| crystal | space group | method | result |
|---|---|---|---|
| trigonal KCdScBr<sub>6</sub> | P-31c, no. 163 | r2SCAN+rVV10 | effective mass of conduction electrons within the a–b plane 1.6 m_e |
| monoclinic Ba<sub>3</sub>YMo<sub>2</sub>O<sub>9</sub> | C2/m, no. 12 | r2SCAN+U | m<sub>e</sub>* along b 2.4 m_e; electron effective mass along [100] 3.0 m_e |
| trigonal Li<sub>2</sub>GeF<sub>6</sub> | P321, no. 150 | DFT (r2SCAN) | effective mass of conduction electrons within the a–b plane 0.81 m_e; electron effective mass along c 0.90 m_e |
| monoclinic CaMnF<sub>5</sub> | P2<sub>1</sub>/c, no. 14 | r2SCAN+U | m<sub>e</sub>* along b 4.9 m_e; electron effective mass along [100] 43 m_e |